{"compound": "MgZn2Cd3Se3Te3", "space_group": "Cm", "method": "HSE12", "remark": "doubtful: it includes the strain energy of another functional's geometry", "energy of mixing from MgCdSeTe and ZnCdSeTe in the R3m structure [meV/atom]": -0.147}
{"compound": "Mg2ZnCd3Se3Te3", "space_group": "Cm", "method": "r²SCAN+rVV10", "remark": "doubtful: it includes the strain energy of another functional's geometry", "energy of mixing from MgCdSeTe and ZnCdSeTe in the R3m structure [meV/atom]": 0.580}